Calculated properties

r²SCAN+U run on monoclinic CeSrI4 (space group C2/c) finished: computed electronic band gap E_g with SOC included = 0.00 eV
r²SCAN+rVV10 shifted to the HSE06 gap run on triclinic C30H28CuN8O6S2 (space group P-1) finished: n_∞ = 1.81, electronic part of the relative permittivity (ε_el) = 3.27, refractive index at 589 nm = 1.87, birefringence Δn at long wavelengths = 0.347, refractive-index anisotropy at 589 nm = 0.403, threshold energy for direct absorption of 1 per micrometer = 2.89 eV